Computed values

MgRuO₄F (C2/m, #12) | r²SCAN | mean distance from F to its 2 nearest neighbours: 1.915 Å